DFT results

PET-OMAD-S (machine-learned potential) gives fluorite SiO2 a ΔE relative to P41212 of 1126 meV atom⁻¹. LDA gives SnF2 [P4_2/mnm] (remark: doubtful: it includes the strain energy of another functional's geometry) a ΔE relative to P41212 of 107.3 meV atom⁻¹. SevenNet-l3i5 (machine-learned potential) gives β-quartz GeO2 a ΔE relative to P41212 of 57.25 meV atom⁻¹.